Simulation summary

Compound	Method	Magnetic moment [μB per atom]
L12 ThRh3	revTPSS	0.00